Zn-substituted wurtzite AlN, 12.5% on cation sites, with 4.17% of N sites vacant to compensate, stress-free, one quasi-random Al42Zn6N46 cell by r2SCAN+rVV10 (remark: this method missed its lab check) => thickness-extensional coupling factor squared, k_t² 7.0 %
wz-Al0.75Sc0.25N with a cation-site La concentration of 8.33%, (0001) film at -2% biaxial strain, one quasi-random Al32Sc12La4N48 cell by r2SCAN+rVV10 (remark: this method missed its lab check) => thickness-extensional coupling factor squared, k_t² 10.1 %
wurtzite GaN with Zn on 8.33% of the cation sites and Ti on 8.33% of the cation sites, stress-free, one quasi-random Ga40Zn4Ti4N48 cell by HSE06 hybrid DFT (remark: not checked against measurements) => thickness-extensional coupling factor squared, k_t² 1.9 %
wurtzite AlN with Be on 8.33% of the cation sites and O on 8.33% of the anion sites, stress-free, one quasi-random Al44Be4N44O4 cell by DFT-LDA (remark: the same calculation in r2SCAN+rVV10 missed its lab check) => thickness-extensional coupling factor squared, k_t² 9.6 %
wz-Al0.67Sc0.33N with a cation-site Gd concentration of 8.33%, stress-free, one quasi-random Al28Sc16Gd4N48 cell by r2SCAN meta-GGA (remark: the same calculation in r2SCAN+rVV10 missed its lab check) => thickness-extensional coupling factor squared, k_t² 18.8 %
wurtzite GaN with Li on 12.5% of the cation sites and Si on 25% of the cation sites, stress-free, one quasi-random Ga30Si12Li6N48 cell by r2SCAN+rVV10 (remark: not checked against measurements) => thickness-extensional coupling factor squared, k_t² 1.7 %
wz-GaN with a cation-site Er concentration of 33.3%, stress-free, one quasi-random Ga32Er16N48 cell by HSE06 hybrid DFT (remark: not checked against measurements) => thickness-extensional coupling factor squared, k_t² 10.3 %
wurtzite Al0.67Sc0.33N in which Zn replaces 2.08% of the cations and O replaces 2.08% of the anions, stress-free, one quasi-random Al31Sc16ZnN47O cell by r2SCAN+rVV10 (remark: this method missed its lab check) => thickness-extensional coupling factor squared, k_t² 24.4 %
wurtzite-type AlN with calcium substituted on 16.7% and hafnium on 16.7% of the cation sites, (0001) film at -3% biaxial strain, one quasi-random Al32Ca8Hf8N48 cell by DFT-LDA (remark: the same calculation in r2SCAN+rVV10 missed its lab check) => thickness-extensional coupling factor squared, k_t² 4.6 %
wurtzite-type AlN with calcium substituted on 16.7% and tin on 16.7% of the cation sites, stress-free, one quasi-random Al32Ca8Sn8N48 cell by r2SCAN+rVV10 (remark: this method missed its lab check) => thickness-extensional coupling factor squared, k_t² 6.9 %
B4 Al0.75Sc0.25N with 2.08% P occupancy of the anion site, stress-free, one quasi-random Al36Sc12PN47 cell by HSE06 hybrid DFT (remark: the same calculation in r2SCAN+rVV10 missed its lab check) => thickness-extensional coupling factor squared, k_t² 15.4 %
wurtzite Ga0.75Sc0.25N with Gd on 2.08% of the cation sites, stress-free, one quasi-random Ga35Sc12GdN48 cell by DFT (PBEsol) (remark: not checked against measurements) => thickness-extensional coupling factor squared, k_t² 7.5 %